Calculated properties

crystal & space group & case & method & result & observed \\
\hline
In$_3$TeS$_3$ & I$\bar{4}$3m & - & r²SCAN & density 5.51 g/cm³; energy above competing phases 71 meV/atom; cohesive energy 3.23 eV/atom; states at Fermi level 0.24 per eV per atom & - \\
Sr$_2$Sc$_2$(B$_2$O$_5$)(BO$_3$)$_2$ & P$\bar{1}$ & - & r²SCAN & density 3.65 g/cm³; energy above competing phases 0 meV/atom; cohesive energy 6.73 eV/atom & - \\
AgSn2Te3 & Immm & - & r2SCAN+rVV10 & density 7.04 g/cm³; energy above competing phases 14 meV/atom; cohesive energy 3.16 eV/atom; states at Fermi level 0.34 per eV per atom & - \\
cubic quadruple perovskite SrMn$_7$O$_{12}$ & - & - & r²SCAN & density 5.45 g/cm³; energy above competing phases -13 meV/atom; cohesive energy 5.15 eV/atom; states at Fermi level 0.13 per eV per atom & - \\
ZrTi$_2$N & C2/m & - & r²SCAN & density 5.51 g/cm³; energy above competing phases 74 meV/atom; cohesive energy 5.99 eV/atom; states at Fermi level 0.66 per eV per atom & - \\
TiRhAs & Pnma & - & r²SCAN & density 8.36 g/cm³; energy above competing phases 53 meV/atom; cohesive energy 5.28 eV/atom; states at Fermi level 0.14 per eV per atom & - \\
ScP & P6$_3$/mmc & - & r²SCAN & density 3.29 g/cm³; energy above competing phases 57 meV/atom; cohesive energy 5.34 eV/atom; states at Fermi level 0.11 per eV per atom & ScP (Fm-3m): density 3.28 g/cm³ (X-ray), cohesive energy 1062 kJ/mol (heats of formation) \\
cubic TiC & - & - & r2SCAN+rVV10 & density 4.93 g/cm³; cohesive energy 7.33 eV/atom; states at Fermi level 0.124 per eV per atom & density 4.93 g/cm³ (face-centred cubic, 298 K), cohesive energy 7.3 eV per atom (rock salt) \\
MnAl$_{31}$ & Pm$\bar{3}$m & - & r²SCAN & density 2.90 g/cm³; energy above competing phases 8 meV/atom; states at Fermi level 0.41 per eV per atom & - \\
Mn6Si2B & P-62m & - & PBEsol & density 7.07 g/cm³; energy above competing phases 80 meV/atom; states at Fermi level 1.11 per eV per atom & - \\
MgZnSn & P63mc & - & r²SCAN & density 5.47 g/cm³; energy above competing phases 65 meV/atom; cohesive energy 2.21 eV/atom; states at Fermi level 0.24 per eV per atom & - \\
MgRuSn$_2$ & Fm$\bar{3}$m & - & r²SCAN & density 8.05 g/cm³; cohesive energy 3.52 eV/atom; states at Fermi level 0.424 per eV per atom & - \\
ScAlN2 & Pna21 & - & r²SCAN & density 3.42 g/cm³; energy above competing phases 177 meV/atom; cohesive energy 6.03 eV/atom & - \\
Bi$_3$Te & Pmm2 & - & r2SCAN+rVV10 & density 9.29 g/cm³; energy above competing phases 93 meV/atom; cohesive energy 2.56 eV/atom; states at Fermi level 0.73 per eV per atom & - \\
Fe3Al3Ge2 & P-1 & - & r²SCAN & density 6.02 g/cm³; energy above competing phases 153 meV/atom; cohesive energy 4.10 eV/atom; states at Fermi level 0.36 per eV per atom & - \\
Ca2CdTeO6 & P21/c & - & r2SCAN+rVV10 & density 5.46 g/cm³; energy above competing phases -4 meV/atom; cohesive energy 4.79 eV/atom & - \\
CdSe & Fm$\bar{3}$m & - & r²SCAN & density 6.92 g/cm³; energy above competing phases 104 meV/atom; cohesive energy 2.46 eV/atom & CdSe (P63mc): cohesive energy 108.8 kcal/mol (atomization energy per formula unit); CdSe (hexagonal 6mm, P63mc): density 5684 kg/m³, or 5.684 g/cm³ \\
Pb$_7$ZnZr$_8$O$_{24}$ & P1 & - & B3LYP & density 7.27 g/cm³; energy above competing phases 77 meV/atom & - \\
NaAgBi & P4/nmm & - & r2SCAN+rVV10 & density 7.40 g/cm³; energy above competing phases 89 meV/atom; cohesive energy 2.45 eV/atom; states at Fermi level 0.38 per eV per atom & - \\
Ge$_5$Te$_6$ & R$\bar{3}$m & - & r2SCAN+D4 & density 6.17 g/cm³; energy above competing phases 29 meV/atom; states at Fermi level 0.53 per eV per atom & - \\
Hf2ZrGaN & Cmcm & - & r²SCAN & density 10.65 g/cm³; energy above competing phases 5 meV/atom; cohesive energy 6.35 eV/atom; states at Fermi level 0.49 per eV per atom & - \\
MgZn4Te5 & P3m1 & - & r2SCAN+rVV10 & density 5.24 g/cm³; energy above competing phases 17 meV/atom; cohesive energy 2.70 eV/atom & - \\
CuGeAsS & I2$_1$2$_1$2$_1$ & - & r²SCAN & density 5.02 g/cm³; energy above competing phases 86 meV/atom; cohesive energy 3.57 eV/atom & - \\
CoZn$_3$ & I4/mmm & - & r²SCAN & density 8.51 g/cm³ & - \\
NdCuOTe & P4/nmm & - & HSE06 & density 7.31 g/cm³; energy above competing phases -8 meV/atom & - \\
Ba2P2S6 & P21/c & - & r²SCAN & density 3.32 g/cm³; energy above competing phases -66 meV/atom; cohesive energy 4.25 eV/atom & - \\
Ba$_3$CdNb$_2$O$_9$ & P$\bar{3}$m1 & - & r²SCAN & density 6.49 g/cm³; energy above competing phases -40 meV/atom; cohesive energy 6.01 eV/atom & - \\
ZrFeAl & Cmcm & - & r²SCAN & density 5.94 g/cm³; energy above competing phases 13 meV/atom; cohesive energy 5.05 eV/atom; states at Fermi level 0.58 per eV per atom & - \\
baddeleyite (ZrO$_2$) & - & NM calculation & r²SCAN & density 5.78 g/cm³; cohesive energy 7.53 eV/atom & ZrO2 (P21/c): cohesive energy 7.59 eV per atom (atomization enthalpy at 298 K, from measured heats, thermochemical cycle); ZrO2 (monoclinic baddeleyite, P21/c): density 5.85 g/cm³ (298 K) \\
Sc$_4$CuGa$_3$ & R$\bar{3}$m & - & r²SCAN & density 5.14 g/cm³; energy above competing phases 48 meV/atom; cohesive energy 4.13 eV/atom; states at Fermi level 0.68 per eV per atom & - \\
AgZn2InS4 & I-42m & - & LDA & density 4.83 g/cm³; energy above competing phases 15 meV/atom & - \\
Cd$_3$ZnO$_4$ & Pmn2$_1$ & - & r2SCAN+rVV10 & density 6.52 g/cm³; energy above competing phases 89 meV/atom; cohesive energy 3.45 eV/atom & - \\